Computed values

compound	space group	theory	result
Bi8GaB23S48	P1, #1	r²SCAN	ε∞ 5.41
Rb2Au3Te3	P-62m, #189	r²SCAN	logarithmic average phonon frequency ω_log in r2SCAN 5.9 meV; r2SCAN-calculated λ × mean-squared phonon energy 31 meV²
Li2MgPb3	Cmmm, #65	r²SCAN	minimum plasma frequency over polarization directions 8.18 eV; solar-weighted absorptance of a planar surface 10 %; localized surface plasmon resonance quality factor −ε1/ε2 at 633 nm 6.65; 633 nm reflectivity 94 %; luminous transmittance in daylight (10 nm film) 46 %; polarization contrast in reflectance at 633 nm 2 points
ZrAuTl	F-43m, #216	HSE	calculated VBM–CBM gap 0.53 eV
KTlCl4	I41/a	optB86b-vdW	D_calc 3.54 g/cc; formation energy ΔEcp relative to the most competing phases -3 meV/atom
CsIr2As2	I4/mmm, #139	r2SCAN+rVV10	net magnetic moment μ 0.00 μB per atom
EuPt4B	P6/mmm, #191	r²SCAN	formation enthalpy -0.76 eV/atom
LaIrC2	Amm2, #38	r²SCAN	D_calc 9.70 g/cc; cohesive energy Ec 6.96 eV/atom; density of states at the Fermi level 0.17 per eV per atom
CaYAlO4	I4mm, #107	r²SCAN	ε∞ 3.81; wavenumber of the lowest optical phonon at the Γ point 128 1/cm; wavenumber of the highest vibrational mode at the Brillouin zone center with TO–LO splitting 867 1/cm; average polar-mode frequency ⟨ω⟩ 170 1/cm
TaWO5(ClO2)	P-1, #2	r²SCAN	ε∞ 4.48
MgTi3N4	Cmmm, #65	r²SCAN	D_calc 4.84 g/cc; formation energy ΔEcp relative to the most competing phases -2 meV/atom; density of states at the Fermi level 0.30 per eV per atom
NbSbO4	Pna2_1, #33	r²SCAN	net magnetic moment μ 0.00 μB per atom